{"formula": "MgLa2PtO6", "sg": "P21/c", "case": "Ca substituting for Mg, 1 in 4", "xc": "HSE", "unit-cell edge length a [Å]": 5.591, "lattice constant b [Å]": 5.735, "c-axis lattice parameter [Å]": 9.740, "⟨dNN⟩ (dopant site, 6-fold coordination) [Å]": 2.201, "change in average atomic volume [%]": 2.867}
{"formula": "VNb₂Se₄ (010) surface", "sg": "C2/m", "case": "8.6 Å slab", "xc": "DFT-LDA", "remark": "not the ground state", "density of states N(E) averaged over approximately EF ± 0.2 eV [states/eV per atom]": 0.691, "spin polarisation near the Fermi level [%]": 38.62, "largest single-site spin moment (m_max) [Bohr magnetons]": 2.266}
{"formula": "Pt3SSe2Te3", "sg": "Cm", "case": "neutral Se-on-Te antisite (site 1 of 3), 27-atom cell", "xc": "v2-sregTM", "density of states N(E) averaged over approximately EF ± 0.4 eV [states/eV per atom]": 0.289}
{"formula": "In₂PdIrMg₄ (112̄0) surface", "sg": "P6̄m2", "case": "4.6 Å slab", "xc": "DFT-LDA", "density of states N(E) averaged over approximately EF ± 0.2 eV [states/eV per atom]": 0.500}
{"formula": "YRh4Ga2Al", "sg": "R-3m", "xc": "r²SCAN", "unit-cell edge length a [Å]": 4.334, "c-axis lattice parameter [Å]": 22.17}
{"formula": "anti-bixbyite Mg₃N₂", "case": "molybdenum-for-magnesium substitution, 1/24 substitution", "lab value": "undoped Mg3N2 (anti-bixbyite, Ia-3): band gap 2.8 eV", "xc": "HSE", "calculated widest DOS gap near the Fermi level EF [eV]": 0.975, "calculated electronic gap between occupied and empty levels [eV]": 0.499, "net spin magnetic moment per cell [Bohr magnetons]": 4, "largest single-site spin moment (m_max) [Bohr magnetons]": 1.779}
{"formula": "Al₇Ag₃ (110) surface", "sg": "C2/m", "case": "8.7 Å slab", "xc": "HSE", "work function [eV]": 4.07}
{"formula": "linzhiite (FeSi₂)", "lab value": "FeSi2 (Cmce): band gap 0.87 eV (direct, optical absorption)", "xc": "HISS", "calculated band gap Eg [eV]": 0.00}